According to DFT (r2SCAN), Cu1 Ga1 Hg2 S1 Te3 in P1 has a density of 6.880 g/cm³, a mean distance to the nearest neighbour of 2.492 Å, a lattice constant a of 6.166 Å, a lattice constant b of 6.180 Å, a lattice constant c of 7.376 Å and a mean distance from Te to its 4 nearest neighbours of 2.725 Å.